| crystal | space group | case | theory | remark | result |
|---|---|---|---|---|---|
| rhombohedral AIS | R-3m, rhombohedral | substitutional Er impurity at the Ag site | r²SCAN with HSE06 band edges | further charges may be stable; 4f levels left out | (2+/+) double donor level above the valence band 0.87 eV; (2+/+) double donor level below the conduction band 0.04 eV; (+/0) donor level above the valence band 0.90 eV; (+/0) donor level below the conduction band 0.01 eV |
| monoclinic HfO2 | P21/c | C on O's site next to interstitial F | PBE0 | C_O–F_i(+5) can rearrange into a lower defect; C_O–F_i(+5) may not be converged; C_O–F_i(+4) can rearrange into a lower defect; C_O–F_i can rearrange into a lower defect | (5+/4+) transition level above the valence band 1.75 eV |
| ordered InAs0.75P0.25 | No. 25 | oxygen-on-phosphorus substitution (OP) | r²SCAN+rVV10 with HSE06 band edges | - | (+/0) donor level above the valence band 0.63 eV; (+/0) donor level below the conduction band 0.00 eV |
| bixbyite In2O3 | No. 206 | carbon-on-oxygen substitution adjacent to a tungsten-on-indium substitution (CO–WIn) | DFT-r2SCAN | C_O–W_In(+7) has rearranged away from the named sites; the host may rearrange around C_O–W_In(+7); C_O–W_In(+7) may not be converged; C_O–W_In(+6) has rearranged away from the named sites; the host may rearrange around C_O–W_In(+6); C_O–W_In(+6) may not be converged; a level of C_O–W_In may be missing | (7+/6+) transition level above the valence band 0.28 eV |